formula; functional; remark; segregation energy relative to the same defect in bulk RuAl (negative = favourable) [eV]
diffusion of the pair of substitutional S and a vacancy on Al sites along the Σ5 (310)[001] symmetric tilt grain boundary in CsCl-type RuAl; DFT-PBEsol; "not checked against measurements; the defect's lowest form includes an antisite, and might come apart; not relaxed in its magnetic state"; -2.30